DFT results

* Sn(SO3)2 (space group #14), V_O, 4e site (0.27, 0.16, 0.21): r2SCAN with HSE06 band edges E(2+/+) - E_VBM 0.94 eV, E_CBM - E(2+/+) 3.44 eV, E(+/0) - E_VBM 1.79 eV, E_CBM - E(+/0) 2.59 eV, E(0/-) - E_VBM 3.11 eV, E_CBM - E(0/-) 1.26 eV
* Sr8Bi4OF2 (103) surface (space group #139), terminated by a half-occupied layer of SrO over Sr: r2SCAN+rVV10 Sr surface-atom displacement along the outward normal, referenced to the slab center 0.06 Å, O surface-atom displacement along the outward normal, referenced to the slab center -0.26 Å
* Cs3SbS3 (210) surface (space group #198), terminated by Cs over 2 S: r2SCAN+rVV10 Cs surface-atom displacement along the outward normal, referenced to the slab center 0.26 Å
* TaMnGe (space group #189), neutral V_Ta, Ta-rich regime: r2SCAN formation energy without structural relaxation 2.26 eV, change in total magnetic moment -0.1 μB
* GaAs, (V_As + Sn_Ga) complex: r2SCAN (remark: Sn_Ga–v_As(-1) can rearrange into a lower defect; Sn_Ga–v_As can rearrange into a lower defect) E(0/-) - E_VBM 0.56 eV
* HfZrO4 (space group Pc), Al on Hf's site next to Sc on Hf's site, an ordered alloy: PBE0 (remark: the host may rearrange around Al_Hf–Sc_Hf(0)) E(0/2-) - E_VBM 1.97 eV
* ZnWO4 (space group #15): r2SCAN+rVV10 E_exf per unit area 26.6 meV Å⁻², E_exf per atom 51 meV atom⁻¹, interlayer binding energy for an energetically more favourable stacking 33.2 meV Å⁻²
* Ba5V5O14 (01-11) surface (space group #164), terminated by Ba over Ba and O and, on the other side, terminated by Ba over O: r2SCAN γ_avg 0.90 J/m^2, mean surface stress (f_xx + f_yy)/2 (tension positive) 0.7 N/m